DFT results

With DFT (r2SCAN), we obtain for Pd3AgCu4In4 (P3m1, no. 156) a volume of 16.0 Å3/atom.
With hybrid DFT (HSE06), we obtain for I substituting for Se (site 2 of 3) in ZnIn2SSe3 (P1) (1 in 15) (remark: doubtful: it includes the strain energy of another functional's geometry) a ΔE_sub of 1.68 eV.
With DFT (r2SCAN), we obtain for SrLa4Te5 (I4/mmm) a cell parameter a of 4.607 Å and a cell parameter along the c axis of 32.73 Å.
Calculations on CuAgZnSiS4 (Pc, no. 7) with hybrid DFT (HSE06) yield a volume of 19.6 Å3/atom.
Calculations on Fr2Na3Br5 (C2/m, no. 12) with PET-MAD-S 1.6 (machine-learned potential) yield a volume of 36.2 Å3/atom.
Calculations on the RhSn2(101) surface (I4/mcm, no. 140) (film 4.2 angstroms in thickness) with hybrid DFT (HSE06) (remark: doubtful: it includes the strain energy of another functional's geometry) yield an E_surf of 0.92 J m-2.
With DFT-PBEsol, we obtain for TaTcIrAl (F-43m, no. 216) a volume of 14.7 Å3/atom.
Calculations on the Nb_W^0 defect in Nb4WMo5 (P4/mmm, no. 123) (40-site supercell) with DFT-PBEsol yield a density of states within about 0.4 eV of the Fermi energy of 0.611 states/eV per atom.
With hybrid DFT (HSE06), we obtain for the V_O^0 defect (next to 1 Ge) in Cd4SnGeO8 (C2/m, no. 12) (28-site supercell) a computed largest gap near EF of 0.645 eV and a computed highest occupied to lowest unoccupied eigenvalue gap of 0.645 eV.
With PET-MAD-S 1.6 (machine-learned potential), we obtain for CaSc4Pd5 (P4/mmm, no. 123) a volume of 18.7 Å3/atom.
Calculations on Pd3AuSn6 (R-3m, no. 166) with DFT-PBEsol yield a density of states within about 0.2 eV of the Fermi energy of 0.340 states/eV per atom.
With DFT (r2SCAN), we obtain for Hf4TaNb2C7 (Cm) an E_f of -1.01 eV/atom.
With hybrid DFT (HSE06), we obtain for the ScVO3(11-20) surface (R-3, no. 148) (film 10.3 angstroms in thickness) a largest single-site spin moment (m_max) of 1.951 μ_B.
Calculations on the (100) surface of Hg3SSe2 (Cmc21) (12.8 Å film) with HLE17 yield a computed band gap of 1.02 eV.
Calculations on the Cs2TiF4Cl2(010) surface (C2/m, no. 12) (film 6.9 angstroms in thickness) with DFT (r2SCAN) (remark: doubtful: it includes the strain energy of another functional's geometry) yield an E_surf of 0.13 J m-2.
With DFT-PBEsol, we obtain for the WMoGe4(010) surface (Cmmm, no. 65) (film 8.2 angstroms in thickness) a density of states within about 0.2 eV of the Fermi energy of 0.752 states/eV per atom.
With AM05, we obtain for Co2NiAl4 (R3m, no. 160) a net spin moment of 0.14 μB/atom.
Calculations on the Pt_Au defect in AuCu2In (I-4m2, no. 119) (1/9 substitution) with r²SCAN+SOC yield a density of states within about 0.4 eV of the Fermi energy of 0.297 states/eV per atom.
With DFT (r2SCAN), we obtain for the V_Mn^0 defect in MnFePt2Ni4 (Pmm2, no. 25) (32-site supercell) a mean radial displacement of the defect's first coordination shell (positive outward) of -0.039 Å and a displacement d_max of the most displaced host atom of 0.086 Å.
With DFT-PBEsol, we obtain for the Hf5NbFe4(101) surface (P4/mmm, no. 123) (film 9.2 angstroms in thickness) (remark: doubtful) a net spin moment of 0.13 μB/atom.
Calculations on I substituting for S (site 4 of 4) in Cd5ZnS6 (R3) (1 in 12) with MS0 (remark: doubtful: it includes the strain energy of another functional's geometry) yield a ΔE_sub of 1.72 eV.
With DFT-PBEsol, we obtain for the Ti4Fe(101) surface (I4/m, no. 87) (film 11.0 angstroms in thickness) an E_surf of 2.37 J m-2.
With hybrid DFT (HSE06), we obtain for the Sb_i^0 defect in In5GaAs2Sb4 (Pm, no. 6) (24-site supercell) a density of states within about 0.4 eV of the Fermi energy of 0.369 states/eV per atom.
With HSE12s, we obtain for CeAgPb (P63mc, no. 186) a density of states within about 0.2 eV of the Fermi energy of 0.129 states/eV per atom, a spin polarization P close to the Fermi level of 37.81 % and a largest single-site spin moment (m_max) of 1.018 μ_B.